β-Ga$_{2}$O$_{3}$ (C2/m) containing Ti_Ga defects at 9.5×10²⁰ cm⁻³ (2.5% of all Ga sites) (charge-neutral periodic doping, site bonded to 6 oxygen atoms, cell fixed to the undoped r2SCAN lattice, no spin-orbit interaction) was studied in LAK on r2SCAN geometries (remark: not checked against measurements; dopant states pin the Fermi level, so the carrier count is an estimate), where its mean energy of the second-lowest majority-spin Ti d level in the conduction band (above the valence band edge) equals 4.70 eV, its bottom of the second-lowest majority-spin Ti d level in the conduction band (above the valence band edge) equals 4.57 eV, its top of the second-lowest majority-spin Ti d level in the conduction band (above the valence band edge) equals 4.81 eV, its filling of the second-lowest majority-spin Ti d level in the conduction band equals 0.0 % and its share on Ti of the second-lowest majority-spin Ti d level in the conduction band equals 80 %.